DFT results

tetragonal Mo₄VSi₃ [#140]; HSE06; calculated Eg: 0.00 eV
hexagonal scandium polonide (ScPo) [#194], (112̄0) face, film thickness 8.0 Å; sX-LDA (remark: doubtful: the gap is so narrow that the bands may be crossed or inverted); calculated Eg: 0.02 eV
tetragonal AlAg₄ [#87]; TASK; calculated Eg: 0.00 eV
GaNiTa, (110) film, roughly 12 Å in thickness, outermost Ga sites occupied by Sn; PBEsol; calculated Eg: 0.00 eV
Ta2Mo5 [R-3m], (0001) surface, 6.4 Å film; v2-sregTM; calculated Eg: 0.00 eV
Cr2O3 [Immm], (010) surface, 5.8 Å film; SOGGA (remark: not the ground state); calculated Eg: 0.00 eV [measured: bulk Cr2O3 (R-3c): band gap 3.3 eV (mostly optical)]
orthorhombic AuPd₂Ca₃ [#65], (010) face, film thickness 22.2 Å; r2SCAN+SOC; calculated Eg: 0.00 eV
tetragonal Au₂RhY [#119]; LDA; calculated Eg: 0.00 eV
monoclinic ZnCd₂Te₃ [#5]; HSE06; calculated Eg: 1.65 eV
YNbSi [I4/mmm]; HISS; calculated Eg: 0.00 eV
tetragonal SnGa₂MgAs₄ [#121]; HSE06; calculated Eg: 1.17 eV
monoclinic MnCr₂TiO₈ [#8]; r2SCAN+rVV10; calculated Eg: 0.19 eV